[r2SCAN+rVV10 with HSE06 band edges] film of cubic PbSe(111) on trigonal SrZn2As2(0001) (remark: this method missed its lab check): conduction-band offset (film minus the substrate) = -0.65 eV